First-principles data

non-crystalline SiO2 with 4.1 surface OH groups per square nanometer, bis(cyclopentadienyl)ruthenium adsorbed on a full inhibitor layer of trimethoxy(propyl)silane (bound by Si(nPr)(OMe)3 + H* → SiC5H13O2* + CH4O; 2.8 per nm²), less one molecule per cell,, supercell area of 1.45 nm² by r2SCAN+rVV10 (remark: one patch of a glass that a learned potential made; the slab has a lower form) → shortest distance from the molecule's H to the surface's O 2.45 Å, height of the precursor Ru atom above the topmost heavy atom of the undisturbed layer -0.5 Å, net Bader charge of the adsorbed molecule 0.01 e